According to DFT-r2SCAN, ordered Ga0.125Al0.875 (space group P4/mmm) has a cell volume per atom of 16.0 Å^3/atom.